DFT-r2SCAN run on La2Ti2O7 (space group Cmc21) (remark: without LO-TO splitting) finished: highest-frequency Γ mode without LO–TO splitting = 817 1/cm
HSE06+SOC run on Cs3OCl (space group Pnma), electrons finished: Seebeck coefficient at room temperature and a carrier concentration of 1e+18 cm⁻³ = -368 uV/K, Seebeck coefficient at room temperature and a carrier concentration of 1e+19 cm⁻³ = -180 uV/K, Seebeck coefficient at room temperature and a carrier concentration of 1e+20 cm⁻³ = -57 uV/K
r2SCAN+SOC run on Y6TeO12 (space group R-3, no. 148), holes finished: Seebeck coefficient at 600 K and a carrier concentration of 1e+18 cm⁻³ = 826 uV/K, Seebeck coefficient at 600 K and a carrier concentration of 1e+19 cm⁻³ = 628 uV/K, Seebeck coefficient at 600 K and a carrier concentration of 1e+20 cm⁻³ = 429 uV/K, Seebeck coefficient at 600 K and a carrier concentration of 1e+21 cm⁻³ = 231 uV/K
r2SCAN+SOC run on SrZrO3 (space group Imma, no. 74), holes finished: Seebeck coefficient at 900 K and a carrier concentration of 1e+18 cm⁻³ = 881 uV/K, Seebeck coefficient at 900 K and a carrier concentration of 1e+19 cm⁻³ = 683 uV/K, Seebeck coefficient at 900 K and a carrier concentration of 1e+20 cm⁻³ = 485 uV/K, Seebeck coefficient at 900 K and a carrier concentration of 1e+21 cm⁻³ = 289 uV/K